SnO₂(110) (rutile, initially clean) following 1:2 O-to-F exchange of 4.7 O/nm², removal of one surface atom as SnF4(g), 1.29 nm² cell by rev-vdW-DF2//r2SCAN+rVV10 (remark: not checked against measurements; an upper bound; sensitive to the slab's thickness) → energy required for removal at the least strongly held site found, any ligands being taken from the surface 5.76 eV
amorphous multicomponent oxide with In, Ga and Zn cations in a mole ratio of 1:3:6, O atom (bonded to 1 Ga and 3 Zn; 3.09 Å from the defect) at an O vacancy (charge +2; the missing O was bonded to 4 Zn; nearest metals Zn at 2.1 Å, Zn at 2.6 Å, Zn at 2.8 Å, Zn at 2.9 Å and Ga at 3.5 Å) by LAK on r2SCAN geometries (remark: such values missed their lab check; a learned potential made the glass) → electric quadrupole coupling constant C_Q of the O-17 nucleus 3.97 MHz
reaction of NbF₃I₂ with HI to form NbF₂I₃ and HF in the gas phase by r2SCAN-D4//ωB97X-D3(BJ) (remark: the same calculation in ωB97M-V missed its lab check on transition metals' reaction enthalpies) → reaction enthalpy ΔHr (298 K) 33.8 kJ/mol
amorphous In-Ga-O with In:Ga = 1:2, Ga atom (bonded to 5 O; 2.62 Å from the defect) at an O vacancy holding one H (charge -1; as H on metal; the missing O was bonded to 2 In and 1 Ga; nearest metals In at 1.9 Å, In at 1.9 Å, Ga at 1.9 Å, In at 3.3 Å and Ga at 3.5 Å) by HSE06 on r2SCAN geometries (remark: such values missed their lab check; a learned potential made the glass; metals trap two of the electrons, and in HSE06 such forms are almost never as stable as charge +1; the sign means little, as η is near 1) → ⁷¹Ga quadrupolar coupling constant C_Q -22.8 MHz